r2SCAN gives TlTi2F7 (Cmmm) a magnetization M of 0.00 μB/atom.

r2SCAN+rVV10 predicts that AcPdBi (F-43m) has a magnetization M of 0.00 μB/atom.

r2SCAN gives anticotunnite Rb₂S a magnetization M of 0.00 μB/atom.

r2SCAN gives MnNi₆Ge₄Si₂ (P6/mmm) a magnetization M of 0.00 μB/atom.

r2SCAN+U gives Rb2Os2Mo6O27 (R-3) a magnetization M of 0.00 μB/atom.

PBE gives Zn₂SiS₄ (I-4) a magnetization M of 0.00 μB/atom.

r2SCAN predicts that Mn₂SnSe₄ (Cmmm) has a magnetization M of 0.00 μB/atom.

r2SCAN predicts that cubic K2SnBr6 (Fm-3m) has a magnetization M of 0.00 μB/atom.

r2SCAN gives LiZrRhPb (F-43m) a magnetization M of 0.00 μB/atom.

r2SCAN predicts that Cs₂Ra₂Pt₃ (I2₁3) has a magnetization M of 0.00 μB/atom.

HSE06 predicts that Cs₃Bi (Fm-3m) has a magnetization M of 0.00 μB/atom.

PBE gives Ni₅Al₃Si₂ (P4/mmm) a magnetization M of 0.00 μB/atom.

r2SCAN+rVV10 predicts that PrAcI₆ (P-6) (remark: 4f moments left out) has a magnetization M of 0.00 μB/atom.

r2SCAN gives Na₄W₅O₁₆ (I4/mmm) a magnetization M of 0.00 μB/atom.

PBE predicts that Pd5Sn3 (C2/c) has a magnetization M of 0.00 μB/atom.

r2SCAN gives Li5Fe4As4 (P4mm) a magnetization M of 0.00 μB/atom.

r2SCAN gives SrCoFeO4 (Cc) a magnetization M of 0.14 μB/atom.

r2SCAN predicts that KIr₄Ge₂ (Cmmm) has a magnetization M of 0.00 μB/atom.

r2SCAN gives BaPdF6 (R-3m) a magnetization M of 0.00 μB/atom.

r2SCAN gives YThPt₂ (Amm2) a magnetization M of 0.00 μB/atom.

r2SCAN predicts that NaCoN (P4/nmm) has a magnetization M of 0.00 μB/atom.

r2SCAN+rVV10 predicts that La2PoI2 (R-3m) has a magnetization M of 0.00 μB/atom.

PBE gives DyPt₂In (P6₃/mmc) (remark: 4f moments left out) a magnetization M of 0.00 μB/atom.

r2SCAN+U predicts that LiCrVO₃ (C2) has a magnetization M of 0.00 μB/atom.